intermetallic TiAuZn2 [F-43m], (110) surface, 8.8 Å thick film by HSE06 => DOS within ~0.2 eV of EF 0.406 states/eV per atom
C3Si2Ta [Cmc2_1], (110) surface, 4.9 Å thick film by HSE06 => DOS within ~0.2 eV of EF 0.271 states/eV per atom
copper diselenide (CuSe2), (10-10) surface slab, thickness t ≈ 10 Å by N12 => DOS within ~0.2 eV of EF 0.536 states/eV per atom
InBiS2 (indium bismuth sulfide), (100) surface slab, thickness ≈ 12 Å, indices referred to the ordered cell by HISS+SOC => DOS within ~0.2 eV of EF 0.159 states/eV per atom
Zr4GaPN2 [P-6m2], (11-20) surface, 8.3 Å film by PBEsol => DOS within ~0.2 eV of EF 0.460 states/eV per atom
Sr2Pd4P3 (strontium palladium phosphide) [I-4m2], (100) surface, 4.2 Å thick film by HLE17 => DOS within ~0.2 eV of EF 0.600 states/eV per atom
HfTaGe (hafnium tantalum germanide) [P4/nmm], (101) surface, 10.2 Å thick film by PBEsol => DOS within ~0.2 eV of EF 0.836 states/eV per atom
SrRhGa [P4/nmm], (100) surface, 4.4 Å film by r2SCAN (remark: doubtful) => DOS within ~0.2 eV of EF 0.645 states/eV per atom
Ti2Ni2GeSi [Pmc21], (010) surface, 21.1 Å film by r2SCAN+rVV10 => DOS within ~0.2 eV of EF 0.485 states/eV per atom
Ta4FePt [P4/mcc], (101) surface, 7.9 Å film by SCAN+rVV10 => DOS within ~0.2 eV of EF 0.916 states/eV per atom
TaW2SnS8 (tantalum tungsten tin sulfide) [Cm], nanosheet, number of layers: 2 by rVV10 => DOS within ~0.2 eV of EF 0.366 states/eV per atom
intermetallic MnIr2Al4 [R-3m], (0001) surface, 6.7 Å thick film by r2SCAN => DOS within ~0.2 eV of EF 0.486 states/eV per atom, spin polarisation in the vicinity of the Fermi level -48.94 %, maximum spin magnetic moment on a single atom 3.575 Bohr magnetons
titanium (Ti) [R-3m] by MS1 => DOS within ~0.2 eV of EF 1.052 states/eV per atom, mean magnitude of the group velocity on the Fermi surface 2.979 10⁵ m/s
intermetallic Y2PtGa2, (010) surface slab, film thickness ~8 Å, plane indexed on the ordered lattice, Al replacing the outermost Ga atoms by r2SCAN => DOS within ~0.2 eV of EF 0.736 states/eV per atom
CaScTaIr2, (100) film, about 9 Å thick, with Ru for the outermost Ir by LDA => DOS within ~0.2 eV of EF 0.818 states/eV per atom
intermetallic PtAuBi2 [R-3m], (11-20) surface, 4.0 Å thick film by HLE17 => DOS within ~0.2 eV of EF 0.443 states/eV per atom